{"compound": "O₆SbScY₂", "space_group": "R3", "method": "HSE06", "calculated band gap [eV]": 3.9}
{"compound": "krypton", "space_group": "Im3̄m", "method": "HSE06+D3", "remark": "doubtful: two programs disagree under rVV10", "V/N [Å³/atom]": 55}
{"compound": "HRbSeZn", "space_group": "R3̄m", "method": "PBEsol+D3(BJ)", "calculated Eg (direct) [eV]": 1.881}
{"compound": "Be₂PbS₃ (beryllium lead sulfide)", "space_group": "P3̄m1", "method": "HSE06", "electronic density of states near the Fermi level (within about 0.2 eV) [states/eV per atom]": 0.041}